Computed values

rev-vdW-DF2 gives an ordered monolayer of the aminosilane C11H19NSi (O-H* + R-SiMe2(NMe2) → O-SiMe2R* + HNMe2, R = benzyl) on α-quartz SiO2(0001) with a surface concentration of geminal silanols of 9.7 × 10¹⁴ cm⁻² (areal density 2.44 nm⁻², 2-molecule supercell) (remark: this kind of calculation missed its lab check; such tilts were far too large) an average inclination of the tails to the substrate normal of 23.5 °. DFT (r2SCAN) gives P_Al at the Σ5 (210)[001] STGB of CsCl-type NiAl (most stable solute configuration, Γ = 1/0.73 atoms/nm²) a closest P-Ni separation at the solute atom of 2.25 Å, a closest P-Al separation at the solute atom of 2.78 Å, a Bader charge on the P solute atom of -0.60 e and an atomic volume of the P solute (Voronoi) of 12.4 Å3. harmonic transition-state theory on rev-vdW-DF2 gives the SiH2CH3–H bond-breaking step SiH3CH3* → SiH2CH3* + H* on Si-terminated NbSi2(10-12) with 3.9 N(CH3)2 nm⁻² preadsorbed (lateral cell area: 1.53 nm²) (remark: this method missed its lab check on clean surfaces' barriers; the layer rearranges into a higher form than its reference, and a lower one may exist; any barrier to entering the layer is left out) a base-10 logarithm of the reaction probability per incident gas molecule at 300 °C, if not blocked by the layer of -3.2. DFT (r2SCAN) predicts that a N interstitial defect (N_i) in zinc-blende GaAs (charge -1, Cs symmetry, local vibrational mode: the 3rd highest of 3, mostly of atoms other than the defect's N) (remark: may lie within the host's longitudinal optical band) has a kinetic energy fraction of the mode localized on a Ga neighbor at 1.85 Å from the defect N of 0.36, a kinetic energy fraction of the mode localized on a Ga neighbor at 1.90 Å from the defect N of 0.26 and a fractional contribution to the kinetic energy of the mode from one arsenic atom located 1.84 Å from the defect nitrogen of 0.17.